First-principles data

With r²SCAN, we obtain for the Zr-Ta-V compound Zr3Ta5V16 (P3m1, trigonal) (non-spin-polarized) a formation energy of -0.1 eV per atom.
Calculations on cubic cesium germanium iodide with r2SCAN+rVV10 yield a formation energy of -0.9 eV per atom.
With r2SCAN+rVV10, we obtain for BaNbO2(OH)3 (P1) a formation energy of -2.2 eV per atom.
Calculations on cesium sodium cobalt iodide (Cs2NaCoI6) (Fm-3m, cubic) with r²SCAN yield a formation energy of -1.0 eV per atom.
Calculations on vanadomalayaite (CaO5SiV) with r2SCAN+U yield a formation energy of -3.1 eV per atom.
Calculations on titanium molybdenum boride (Ti2MoB4) (Imm2, orthorhombic) with r²SCAN yield a formation energy of -1.0 eV per atom.
Calculations on calcium manganese oxide (CaMn3O6) (R3, rhombohedral) with r2SCAN+U yield a formation energy of -2.2 eV per atom.
With r²SCAN, we obtain for thallium tin iodide (Tl6SnI10) (P-31c, trigonal) a formation energy of -0.6 eV per atom.